Simulation summary

Q: What does RPA@r²SCAN give for ZrTi3Ag2Cu2 (space group I4mm)?
A: The energy of mixing from Ti2AgCu and Zr2AgCu in the P4mm structure is 16.62 meV/atom.